Computed values

optB88-vdW//rev-vdW-DF2 gives (CH3)2NNH2* dissociation to CH3N(CH2)NH2* and H* on the Ir(111) surface at a Cp precoverage of 1.9 nm⁻² (lateral cell area: 1.61 nm²) (remark: the same calculation in rev-vdW-DF2 missed its lab check on clean surfaces' barriers; the layer has a lower arrangement that the search missed; the clean surface's cell may differ in width) a transition-state destabilisation relative to the clean surface, both energies referenced to the gas (positive = less stable) of 0.50 eV. PBEsol (partly with r²SCAN force constants) + T-matrix and Boltzmann transport predicts that a Cr substitutional on Al (CrAl) in zinc-blende AlP (space group F$\bar{4}$3m) (defect conc. 1E20/cm3, q = +1, 2 unpaired e⁻, excl. free-carrier scattering) (remark: the same calculation in r2SCAN missed its lab check on dopants that give free carriers; the defect's scattering is probably a little low; leaves out scattering by the defect's spin or reorientation) has a lattice thermal conductivity κ$_{L}$ at 200 K of 86.0 W/m-K, a lattice thermal conductivity κ$_{L}$ at 400 K of 42.4 W/m-K and a lattice thermal conductivity κ$_{L}$ at 600 K of 28.2 W/m-K. PBEsol on r²SCAN geometries gives Fe in solid solution in Ta$_{2}$C (space group P$\bar{3}$m1) (chemical potentials bounded by the elemental phases or spontaneous vacancy formation, competing compounds not considered) (remark: the same calculation in r2SCAN missed its lab check) an equilibrium E$_{a}$ for Ta-vacancy-assisted diffusion from the ground-state site, Ta-rich of 7.99 eV and an equilibrium activation energy for diffusion by the Ta vacancy mechanism, relative to its most stable site (C-rich limit) of 6.99 eV. LDA gives Ce-substituted HfO$_{2}$ with the tetragonal P42/nmc structure and an Ce cation fraction of 12.5% (coherent with the (001) plane of the polar phase at +2% biaxial strain, in its own most stable orientation, one SQS supercell (Hf$_{28}$Ce$_{4}$O$_{64}$)) (remark: the same calculation in r2SCAN+rVV10 missed its lab check; the tetragonal cell is distorted, and is tetragonal only on average) a ΔE relative to the polar Pca2_1 film of 2.6 meV per formula unit. HSE06 gives a Hf atom (bonded to 7 O at 2.02 to 2.36 Å; 1.7 Å from the defect's centre; 0.6 Å into the amorphous HfO2 from the interface) at an O vacancy (charge +2; 0.5 Å into the amorphous HfO2 from the interface) in a stack of bilayer of a-HfO$_{2}$ on top of a-Al$_{2}$O$_{3}$ (remark: one small model of the interface; includes a wider rearrangement of the stack; atoms move off their sites) a hafnium partial atomic charge (IAO scheme, ground state) of 1.59 e. rev-vdW-DF2 predicts that MoCl* on Si-terminated Mo$_{3}$Si(110) precovered with 5.9 Si*/nm² (lateral cell area: 1.35 nm²) has a Bader charge on the adsorbate (net) of 0.02 e, a Δφ on adsorption of 0.30 eV and a highest-frequency harmonic mode of the adsorbate of 372 cm^-1. optB88-vdW on rev-vdW-DF2 geometries gives an ordered monolayer of the thiol C6H5F9S (R-SH → RS* + ½ H2, R = 1H,1H,2H,2H-perfluorohexyl) on bare Cu(100) surface (2.25 molecules per square nanometre, with 1 in the computational cell) (remark: not checked against measurements; without the metal adatoms that real thiolates bind) a monolayer formation energy per molecule from the uncoated substrate and the vapor (negative values favorable) of -2.09 eV. RPBE ΔSCF on r²SCAN+rVV10 geometries gives a surface Ti atom (bonded to 5 N, and to N of the adsorbate; 0.1 Å below the adsorbate-free surface's top heavy atom; one of 2 alike) beside the adsorbed product of the step Zr(NEtMe)4 → Zr(NEtMe)3* + NEtMe* on bare TiN(100) (coverage 0.86 per nm²) (remark: its lab check passed, but had no case like this; the product may have lower forms) a Ti 2p3/2 core-level shift with respect to the substrate line of -0.07 eV.